{"compound": "BaSrMgPd", "space_group": "R3m", "system": "neutral H interstitial, 28-atom cell", "method": "DFT-LDA", "N(E) within ~0.4 eV of E_F [states/eV per atom]": 0.603}
{"compound": "In2Ga2PAs3", "space_group": "C2, no. 5", "system": "neutral V(Ga) defect, 32-atom cell, μ_i = μ_i(pure element)", "method": "r²SCAN+SOC", "remark": "doubtful: it includes the strain energy of another functional's geometry", "defect formation enthalpy ΔH_f [eV]": 3.92}
{"compound": "Cu2CdSnSTe3", "space_group": "Cm, no. 8", "system": "Bi(Te) defect (site 2 of 2), 1 out of 12", "method": "DFT (PBEsol)", "N(E) within ~0.4 eV of E_F [states/eV per atom]": 0.223}
{"compound": "Sn3SbBi3", "space_group": "P-1, no. 2", "method": "vdW-DF-cx", "N(E) within ~0.4 eV of E_F [states/eV per atom]": 0.556}
{"compound": "In2SeS", "space_group": "P63mc, no. 186", "system": "sheet, 1 ML", "method": "r²SCAN+D3(BJ)-ATM+SOC", "E_f [eV per atom]": -0.66}
{"compound": "TaNi5", "space_group": "Cmmm", "system": "Ti substituting for Ta, 1 in 6", "method": "DFT (r2SCAN)", "length of lattice vector a [Å]": 3.586, "length of lattice vector b [Å]": 10.60, "unit cell dimension c [Å]": 3.606, "mean dopant–neighbour distance over the 12 closest atoms [Å]": 2.527, "relative change in volume per atom [%]": -0.581}
{"compound": "Tl4SSe", "space_group": "P-1, no. 2", "method": "DFT (r2SCAN)", "elastic-constant Debye temperature T_D [K]": 101.3}
{"compound": "brownmillerite dicalcium aluminate", "system": "Co(Ca) defect, 1 out of 8", "method": "PBEsol+U", "cell spin magnetic moment [μ_B]": 3, "highest spin magnetic moment among all atomic sites [μ_B]": 2.732}
{"compound": "Ca3Sn5", "space_group": "Cmcm", "method": "DFT (r2SCAN)", "elastic-constant Debye temperature T_D [K]": 211.2}
{"compound": "K2Ca2SbBi", "space_group": "P4mm, no. 99", "system": "Te(Bi) defect, 1 out of 4", "method": "hybrid DFT (HSE06)", "remark": "doubtful", "cell spin magnetic moment [μ_B]": 0.000, "highest spin magnetic moment among all atomic sites [μ_B]": 0.000}
{"compound": "vanadium gallium carbide (V2GaC)", "space_group": "P63/mmc, no. 194", "method": "PET-OMat-S (machine-learned potential)", "E_f [eV per atom]": -0.55}
{"compound": "silver sulfide (AgS2)", "space_group": "Fmmm, no. 69", "method": "r²SCAN+rVV10", "N(E) within ~0.2 eV of E_F [states/eV per atom]": 0.141}